Simulation summary

rVV10 predicts that ZrHf$_{2}$SeTe$_{5}$ (P3m1) (under an applied pressure of 4 GPa) (remark: without LO-TO splitting) has a highest zone-center phonon of 230 cm⁻¹.

hybrid DFT (HSE06) gives Nb$_{2}$CN (Pmma) (remark: doubtful: it includes the strain energy of another functional's geometry) a formation energy of -0.9 eV per atom.